HSE06 run on interstitial O near the a-SiO2/a-InGaZnO4 interface, 6.2 Å inside amorphous InGaZnO4 from interface 2, coordinated by 1 In, 1 O and 1 Zn in the +2 charge state and by 2 Ga, 1 In and 1 Zn in the -2 state (remark: one site in one model) finished: net spin magnetic moment in charge state -1 = 1 μB, nearest-neighbor distance of the O atom, to Ga, charge state -1 = 1.796 angstrom, intrinsic atomic orbital charge, O atom, q = -1 = -0.76 e, Hirshfeld spin on the main spin-bearing atom, O, q = -1 = 0.55 μB
HSE06 run on rhenium substituting for tungsten next to one hydrogen adatom in free-standing monolayer 2H-WSe2 (remark: the same atoms are lower as another defect; such sites, shapes and spins missed their lab check) finished: total magnetic moment (spin only) in charge state +1 = 1 μB, nearest-neighbour Re–Se distance in charge state +1 = 2.47 angstrom, net Bader charge of Re in the +1 charge state = 0.62 e, nearest-neighbour H–Se distance in charge state +1 = 1.52 angstrom, H height above the top atomic layer in charge state +1 = 1.16 angstrom, net Bader charge of H in the +1 charge state = -0.06 e
HSE06 run on near-interface V_O in a SiO2/Si3N4 stack, a-SiO2 side, 5.1 Å from interface 1, site with 2 Si nearest neighbors (remark: one site in one model) finished: net spin magnetic moment in charge state 0 = 0.00 μB, minimum Si–Si distance across the vacancy (q = 0) = 2.48 angstrom
HSE06 run on O vacancy with added N near the interface of orthorhombic Hf0.5Zr0.5O2(100) on amorphous SiO2, located 0.3 Å inside the orthorhombic Hf0.5Zr0.5O2 layer from interface 1 (remark: one site in one model) finished: net spin magnetic moment in charge state -1 = 0.00 μB, nearest-neighbor distance of the N atom, to Si, charge state -1 = 1.629 angstrom, intrinsic atomic orbital charge, N atom, q = -1 = -1.01 e
HSE06 run on single Al atom adsorbed on a suspended h-BN monolayer (remark: the spin is unsure; such sites, shapes and spins missed their lab check) finished: total magnetic moment (spin only) in charge state -1 = 0.0 μB
RPBE-D3(0) on r2SCAN+rVV10 geometries run on single O2 molecule on pristine unsupported hexagonal BL SiO2, at the bottom of the physisorption potential well finished: total magnetic moment = 2 μB
HSE06 run on O-deficient site (V_O) with added H close to the a-Al2O3/a-InGaZnO4 interface, within non-crystalline InGaZnO4, 2.4 Å from interface no. 1 (remark: one site in one model; the passivant doesn't stay bonded at the defect; its depth differs with its charge) finished: net spin magnetic moment in charge state +2 = 1 μB, nearest-neighbor distance of the H atom, to O, charge state +2 = 0.968 angstrom, intrinsic atomic orbital charge, H atom, q = +2 = 0.38 e, Hirshfeld spin on the main spin-bearing atom, Ga, q = +2 = 0.53 μB
HSE06 run on interstitial O near the interface of amorphous HfO2 on amorphous In3GaZn2O8, 1.8 Å into the amorphous In3GaZn2O8 from interface 1, bonded to 1 Hf + 1 O at charge +2, bonded to 1 Hf + 2 Zn at charge -2 (remark: one site in one model; its depth differs with its charge) finished: net spin magnetic moment in charge state -2 = 0.00 μB, nearest-neighbor distance of the O atom, to Hf, charge state -2 = 1.927 angstrom, intrinsic atomic orbital charge, O atom, q = -2 = -1.06 e
HSE06 run on C interstitial near the SiO2/4H-SiC(11-20) interface, 0.9 Å into the 4H-SiC from interface 1, bonded to 1 C + 2 Si at charge +2, bonded to 1 C + 3 Si at charge -2 (remark: one site in one model) finished: net spin magnetic moment in charge state -1 = 1 μB, d(C–C), shortest bond of the C atom, q = -1 = 1.43 angstrom, intrinsic atomic orbital charge, C atom, q = -1 = -0.86 e, Hirshfeld spin on the main spin-bearing atom, C, q = -1 = 0.46 μB
HSE06 run on interstitial O near the a-Al2O3/a-InGaZn4O7 interface, 0.3 Å into the amorphous Al2O3 from interface 2, bonded to 1 Al + 1 O at charge 0, bonded to 2 Al + 1 Ga at charge -2 (remark: one site in one model) finished: net spin magnetic moment in charge state -2 = 0.00 μB, nearest-neighbor distance of the O atom, to Al, charge state -2 = 1.799 angstrom, intrinsic atomic orbital charge, O atom, q = -2 = -0.89 e
HSE06 run on missing O atom near the interface of a HfO2 film on Ge(001), lower Ge(001) face, interface 2 with a-HfO2, site 5.8 Å into the HfO2, bonded to 4 Hf (remark: one site in one model) finished: net spin magnetic moment in charge state +2 = 0.00 μB, minimum Hf–Hf distance across the vacancy (q = +2) = 3.36 angstrom
HSE06 run on Fe interstitial inside the layer of free-standing monolayer 2H-MoTe2 (remark: such sites, shapes and spins missed their lab check) finished: total magnetic moment (spin only) in charge state 0 = 2 μB, nearest-neighbour Fe–Mo distance in charge state 0 = 2.38 angstrom, net Bader charge of Fe in the 0 charge state = 0.20 e, nearest-neighbour Fe–Mo distance in charge state -1 = 2.41 angstrom, net Bader charge of Fe in the -1 charge state = 0.24 e, nearest-neighbour Fe–Mo distance in charge state -2 = 2.60 angstrom
HSE06 run on O vacancy near the interface of m-HfO2(001) on a-SiO2, a-SiO2 side, 6.2 Å from interface 1, site with 2 Si nearest neighbors (remark: one site in one model) finished: net spin magnetic moment in charge state 0 = 0.00 μB, minimum Si–Si distance across the vacancy (q = 0) = 2.32 angstrom
HSE06 run on a Si dangling bond (backed by two Ge and one Si) with added O near the interface of HfO2/SiO2 on Si0.75Ge0.25(001) strained to Si, 0.6 Å into the Si0.75Ge0.25 from interface 4, the lower (001) face of Si0.75Ge0.25 against SiO2 (remark: one site in one model; the passivant also bonds to other atoms) finished: net spin magnetic moment in charge state -1 = 0.00 μB, nearest-neighbor distance of the O atom, to Si, charge state -1 = 1.613 angstrom, intrinsic atomic orbital charge, O atom, q = -1 = -0.91 e
HSE06 run on O vacancy near the interface in HfO2/SiO2/Si(110), 1.0 Å into the amorphous SiO2 from interface 2, the first interface of SiO2 with HfO2, at a site bonded to 2 Hf + 1 Si (remark: one site in one model) finished: net spin magnetic moment in charge state +1 = 1 μB, shortest Si–Hf separation across the vacancy, charge state +1 = 2.90 angstrom, Hirshfeld spin on the main spin-bearing atom, Si, q = +1 = 0.54 μB
HSE06 run on O-deficient site (V_O) with added F close to the a-HfO2/a-InGaZnO4 interface, within non-crystalline HfO2, 5.7 Å from interface no. 1 (remark: one site in one model) finished: net spin magnetic moment in charge state +1 = 0.00 μB, nearest-neighbor distance of the F atom, to Hf, charge state +1 = 2.075 angstrom, intrinsic atomic orbital charge, F atom, q = +1 = -0.48 e
HSE06 run on single Au atom adsorbed on a free-standing β-arsenene monolayer (remark: such sites, shapes and spins missed their lab check) finished: total magnetic moment (spin only) in charge state +1 = 0.0 μB, nearest-neighbour Au–As distance in charge state +1 = 2.65 angstrom, Au height above the top atomic layer in charge state +1 = 1.55 angstrom, net Bader charge of Au in the +1 charge state = 0.01 e, total magnetic moment (spin only) in charge state 0 = 1 μB, nearest-neighbour Au–As distance in charge state 0 = 2.71 angstrom
HSE06 run on substitutional defect H_S in an unsupported 1T-SnS2 sheet one monolayer thick (remark: such sites, shapes and spins missed their lab check) finished: total magnetic moment (spin only) in charge state -1 = 0.0 μB, nearest-neighbour H–Sn distance in charge state -1 = 1.76 angstrom, net Bader charge of H in the -1 charge state = -0.37 e
HSE06 run on a Si dangling bond (backed by three Si) near the interface of ZrO2/SiO2 on Si(001), 0.6 Å into the Si from interface 1, the upper (001) face of Si against SiO2 (remark: one site in one model) finished: net spin magnetic moment in charge state -1 = 0.00 μB, d(Si–Si), shortest bond of the Si atom, q = -1 = 2.392 angstrom, intrinsic atomic orbital charge, Si atom, q = -1 = -0.32 e
HSE06+D3(BJ) run on interstitial H near the interface of h-BN on monolayer MoS2, 0.5 Å into the h-BN from interface 1, bonded to 1 N at charge +1, bonded to 1 S at charge -1 (remark: one site in one model) finished: net spin magnetic moment in charge state -1 = 0.00 μB, nearest-neighbor distance of the H atom, to S, charge state -1 = 1.392 angstrom, intrinsic atomic orbital charge, H atom, q = -1 = 0.01 e
HSE06 run on Ga dangling bond (backed by three N) with Si in place of the Ga near the interface of SiO2 on the polar faces of Al0.25Ga0.75N, within Al0.25Ga0.75N at 0.6 Å from interface 1, formed by SiO2 and the metal-polar (0001) surface of Al0.25Ga0.75N (remark: one site in one model; the defect moves or rebonds away from this site) finished: net spin magnetic moment in charge state -2 = 0.00 μB, nearest-neighbor distance of the Si atom, to N, charge state -2 = 1.788 angstrom, intrinsic atomic orbital charge, Si atom, q = -2 = 0.70 e
HSE06 run on an O vacancy with added N near the interface of amorphous HfO2 on amorphous InGaZn4O7, 2.7 Å into the amorphous InGaZn4O7 from interface 1 (remark: one site in one model) finished: net spin magnetic moment in charge state -1 = 0.00 μB, nearest-neighbor distance of the N atom, to Ga, charge state -1 = 1.832 angstrom, intrinsic atomic orbital charge, N atom, q = -1 = -1.53 e
HSE06 run on O vacancy with Mg in place of Hf beside it near the interface of amorphous HfO2 on amorphous In2O3, within non-crystalline HfO2, 0.0 Å from interface no. 1 (remark: one site in one model) finished: net spin magnetic moment in charge state 0 = 0.00 μB
HSE06 run on interstitial H near the interface of Hf0.5Zr0.5O2/SiO2 on Si(001), 1.0 Å into the Si from interface 1, the upper (001) face of Si against SiO2, bonded to 2 Si at charge +1, bonded to 1 Si at charge -1 (remark: one site in one model) finished: net spin magnetic moment in charge state +1 = 0.00 μB, nearest-neighbor distance of the H atom, to Si, charge state +1 = 1.576 angstrom, intrinsic atomic orbital charge, H atom, q = +1 = -0.17 e
HSE06 run on free-standing GaS monolayer with In at the Ga site (remark: such sites, shapes and spins missed their lab check) finished: total magnetic moment (spin only) in charge state 0 = 0.0 μB, nearest-neighbour In–S distance in charge state 0 = 2.50 angstrom, net Bader charge of In in the 0 charge state = 0.91 e, total magnetic moment (spin only) in charge state -1 = 1 μB, nearest-neighbour In–S distance in charge state -1 = 2.53 angstrom, net Bader charge of In in the -1 charge state = 0.79 e
HSE06 run on In-site Fe complexed with added H near the boundary between amorphous Al2O3 and the (001) face of bixbyite In2O3, in the bixbyite In2O3 region, d = 3.7 Å from interface 1 (remark: one site in one model) finished: net spin magnetic moment in charge state 0 = 4 μB, Hirshfeld spin on the main spin-bearing atom, Fe, q = 0 = 3.66 μB
HSE06 run on a Ge vacancy near the interface of pseudomorphic Si0.75Ge0.25 on Si(001), 2.1 Å into the Si0.75Ge0.25 from interface 1, at a site bonded to 4 Si (remark: one site in one model) finished: net spin magnetic moment in charge state 0 = 0.00 μB, minimum Si–Si distance across the vacancy (q = 0) = 2.97 angstrom
rev-vdW-DF2 on r2SCAN+rVV10 geometries run on one H atom on free-standing monolayer h-BN with a divacancy, where it comes down on the surface finished: total magnetic moment = 1 μB
HSE06 run on free-standing GaSe monolayer with Sb at the Ga site (remark: such sites, shapes and spins missed their lab check) finished: total magnetic moment (spin only) in charge state -2 = 0.0 μB, nearest-neighbour Sb–Ga distance in charge state -2 = 2.56 angstrom, net Bader charge of Sb in the -2 charge state = 0.05 e
HSE06 run on interstitial H near the interface of Al2O3 on GaN(0001), 3.5 Å into the GaN from interface 2, the N face, (000-1), of GaN against Al2O3, bonded to 1 N at charge +1, bonded to 3 Ga at charge -1 (remark: one site in one model; its depth differs with its charge) finished: net spin magnetic moment in charge state +1 = 0.00 μB, nearest-neighbor distance of the H atom, to N, charge state +1 = 1.014 angstrom, intrinsic atomic orbital charge, H atom, q = +1 = 0.27 e
HSE06 run on Ir on Pt's site beside a vacancy of S in free-standing monolayer 1T-PtS2 (remark: such sites, shapes and spins missed their lab check) finished: total magnetic moment (spin only) in charge state +1 = 0.0 μB, nearest-neighbour Ir–S distance in charge state +1 = 2.27 angstrom, net Bader charge of Ir in the +1 charge state = 0.50 e, total magnetic moment (spin only) in charge state 0 = 1 μB, nearest-neighbour Ir–S distance in charge state 0 = 2.28 angstrom, net Bader charge of Ir in the 0 charge state = 0.52 e
HSE06 run on single-atom Ti adsorbate on free-standing puckered GeS monolayer (remark: the same atoms are lower as another defect; such sites, shapes and spins missed their lab check) finished: total magnetic moment (spin only) in charge state -1 = 3 μB, nearest-neighbour Ti–S distance in charge state -1 = 2.39 angstrom, Ti height above the top atomic layer in charge state -1 = 1.15 angstrom, net Bader charge of Ti in the -1 charge state = 1.05 e